Calculated properties

compound	symmetry	case	method	remark	result
Ge2C	#119	-	r²SCAN	-	formation energy 0.52 eV per atom
Pt2Ge	P-62m	on the lattice of Ni2Ge	GGA-PBEsol	-	bulk resistivity at room temperature 9.5 μΩ-cm
LiRbGeF6	#149	-	PET-MAD-S 1.6 (machine-learned potential)	-	Voigt–Reuss–Hill shear modulus 15.08 GPa; Young's modulus (Voigt–Reuss–Hill average) 38.97 GPa; elastic stiffness coefficient c11 53.34 GPa; elastic stiffness coefficient c12 20.63 GPa; elastic stiffness coefficient c13 19.45 GPa; elastic stiffness coefficient c33 55.55 GPa
AuPdRb2F6	#225	-	r²SCAN	doubtful	Au-site bond length averaged over the 6 nearest neighbours 2.290 Å